{"compound": "interstitial H in amorphous Sn-Zn oxide (Sn:Zn = 1:2)", "system": "Fermi level at the conduction band minimum, against ½H2", "method": "DFT-r2SCAN", "remark": "a learned potential made the glass; not checked against measurements; some of its traps are shallow in r2SCAN, and may ionise in a larger cell", "standard deviation over sites of the formation energy (charge -1) [eV]": 0.44, "standard deviation over sites of the formation energy (charge -1, counting only the hydride at -1) [eV]": 0.41}
{"compound": "N_O in amorphous Ga-Zn oxide (Ga:Zn = 5:1)", "system": "Fermi level at the conduction band minimum, against ½N2 and ½O2", "method": "DFT-r2SCAN", "remark": "a learned potential made the glass; not checked against measurements, and a related check on crystals missed", "standard deviation over sites of the formation energy (charge +1) [eV]": 0.47, "standard deviation over sites of the formation energy (charge -1) [eV]": 0.22}